First-principles data

Within r²SCAN+rVV10, BiAu2Sb2 (R-3m) is found to have a unscreened plasma energy of free electrons of 5.63 eV, a least unscreened plasma energy over polarisations of 5.33 eV, a lowest plasmon of 11.48 eV, a plasmonic quality −ε1/ε2 at 633 nm of 0.34, a sunlight absorbed by an opaque piece of 33 % and a daylight through a 10 nm film of 21 %.